{"compound": "AuGeSiP3", "space_group": "Cm", "method": "DFT (r2SCAN)", "imaginary dielectric function ε2 (interband only) at 0.5 eV": 5.8, "imaginary dielectric function ε2 (interband only) at 0.75 eV": 3.5, "imaginary dielectric function ε2 (interband only) at 1 eV": 2.5, "imaginary dielectric function ε2 (interband only) at 1.25 eV": 2.6, "imaginary dielectric function ε2 (interband only) at 1.5 eV": 3.8, "imaginary dielectric function ε2 (interband only) at 2 eV": 11}
{"compound": "CaIn₄Zn", "space_group": "Cmcm", "method": "DFT (r2SCAN)", "imaginary dielectric function ε2 (interband only) at 0.5 eV": 152, "imaginary dielectric function ε2 (interband only) at 0.75 eV": 84, "imaginary dielectric function ε2 (interband only) at 1 eV": 52, "imaginary dielectric function ε2 (interband only) at 1.25 eV": 40, "imaginary dielectric function ε2 (interband only) at 1.5 eV": 37, "imaginary dielectric function ε2 (interband only) at 2 eV": 25}
{"compound": "Cu5Ag3", "space_group": "P4/mmm", "method": "DFT (r2SCAN)", "imaginary dielectric function ε2 (interband only) at 3 eV": 4.5, "imaginary dielectric function ε2 (interband only) at 5 eV": 4.8}
{"compound": "BaGe₂Ni₂", "space_group": "Cmcm", "method": "DFT (r2SCAN)", "imaginary dielectric function ε2 (interband only) at 3 eV": 8.7, "imaginary dielectric function ε2 (interband only) at 5 eV": 6.5}
{"compound": "CoNiTe₄", "space_group": "P2/m", "method": "r2SCAN+rVV10", "imaginary dielectric function ε2 (interband only) at 0.5 eV": 38, "imaginary dielectric function ε2 (interband only) at 0.75 eV": 33, "imaginary dielectric function ε2 (interband only) at 1 eV": 30, "imaginary dielectric function ε2 (interband only) at 1.25 eV": 30, "imaginary dielectric function ε2 (interband only) at 1.5 eV": 26, "imaginary dielectric function ε2 (interband only) at 2 eV": 23}
{"compound": "AgAuBa₂Sb₂", "space_group": "P6̄m2", "method": "r2SCAN+rVV10", "imaginary dielectric function ε2 (interband only) at 3 eV": 8.1, "imaginary dielectric function ε2 (interband only) at 5 eV": 6.3}
{"compound": "B₆LiNb₂", "space_group": "P6/mmm", "method": "DFT (r2SCAN)", "imaginary dielectric function ε2 (interband only) at 0.5 eV": 28, "imaginary dielectric function ε2 (interband only) at 0.75 eV": 25, "imaginary dielectric function ε2 (interband only) at 1 eV": 25, "imaginary dielectric function ε2 (interband only) at 1.25 eV": 22, "imaginary dielectric function ε2 (interband only) at 1.5 eV": 22, "imaginary dielectric function ε2 (interband only) at 2 eV": 22}
{"compound": "C₂Co₂La", "space_group": "I4/mmm", "method": "DFT (r2SCAN)", "imaginary dielectric function ε2 (interband only) at 0.5 eV": 26, "imaginary dielectric function ε2 (interband only) at 0.75 eV": 29, "imaginary dielectric function ε2 (interband only) at 1 eV": 26, "imaginary dielectric function ε2 (interband only) at 1.25 eV": 19, "imaginary dielectric function ε2 (interband only) at 1.5 eV": 19, "imaginary dielectric function ε2 (interband only) at 2 eV": 18}
{"compound": "AgBa₂Te₄", "space_group": "P4̄m2", "method": "r2SCAN+rVV10", "imaginary dielectric function ε2 (interband only) at 3 eV": 3.0, "imaginary dielectric function ε2 (interband only) at 5 eV": 8.3}
{"compound": "CuRhZn₃", "space_group": "Cmcm", "method": "DFT (r2SCAN)", "imaginary dielectric function ε2 (interband only) at 3 eV": 11, "imaginary dielectric function ε2 (interband only) at 5 eV": 7.6}
{"compound": "Y3Co2Ni", "space_group": "P4/mmm", "method": "DFT (r2SCAN)", "imaginary dielectric function ε2 (interband only) at 3 eV": 12, "imaginary dielectric function ε2 (interband only) at 5 eV": 9.4}
{"compound": "Hf3Pd4Ge2Si2", "space_group": "Immm", "method": "DFT (r2SCAN)", "imaginary dielectric function ε2 (interband only) at 0.5 eV": 56, "imaginary dielectric function ε2 (interband only) at 0.75 eV": 36, "imaginary dielectric function ε2 (interband only) at 1 eV": 30, "imaginary dielectric function ε2 (interband only) at 1.25 eV": 24, "imaginary dielectric function ε2 (interband only) at 1.5 eV": 25, "imaginary dielectric function ε2 (interband only) at 2 eV": 20}